First-principles data

Formula & System & Functional & Remark & Result \\
\hline
amorphous InGaZnO$_{4}$ (a-InGaZnO$_{4}$) & O atom (bonded to 1 Ga and 2 Zn; 3.04 Å from the defect) at an O vacancy (charge +2; the missing O was bonded to 1 In and 3 Zn; nearest metals Zn at 2.2 Å, In at 2.2 Å, Zn at 2.4 Å, Zn at 2.5 Å and Zn at 3.3 Å) & HSE06 on r2SCAN geometries & such values missed their lab check; a learned potential made the glass & electric quadrupole coupling constant C_Q of the O-17 nucleus 4.91 MHz \\
non-crystalline HfO$_{2}$ with 6.7 surface OH groups per square nanometer & tetrakis(ethylmethylamido)hafnium adsorbed on a full inhibitor layer of acetylacetone (enol) (bound by Hacac + OH* → C5H7O2* + H2O; 3.3 per nm²), lateral cell area: 1.19 nm² & transition-state theory on HSE06-D3(BJ)//r2SCAN+rVV10 & not checked against measurements; crowded by its periodic images; one patch of a glass that a learned potential made; with estimated vibrations & log10 of the rate constant for non-dissociative desorption in s⁻¹ at 150 °C 11.9 \\
α-cristobalite SiO$_{2}$(101) slab with single (Q3) silanols at a coverage of 4.9 nm⁻² & C atom (in C2H7Si; bonded to 3 H and Si; one of 2 alike) of the adsorbed product of the step O-SiMe2(NMe2)* → O-SiHMe2* + MeN=CH2 (earlier: SiMe2(NMe2)2 binds at O-H and loses NMe2 as HNMe2), at a coverage of 0.61/nm² & r2SCAN on r2SCAN+rVV10 geometries & the product may have lower forms & ground-state partial charge on C from Bader analysis -0.75 e; Bader charge on core-ionised C, counting the hole's positive charge -1.36 e; change in adsorbate Bader electron population from the ground state to the core-hole state (overestimates electron transfer) 0.07; difference between the highest and lowest initial-state C 1s shifts of like atoms 0.27 eV \\
a 3-atom Co cluster on bare GaN(10-10) & lowest form found, unreacted with the surface & r2SCAN+rVV10 & this method missed its lab check; a much lower form may have been missed; the reference is hcp Co, though this method puts fcc lower & E$_{f}$/atom, referenced to the bulk metal 1.53 eV \\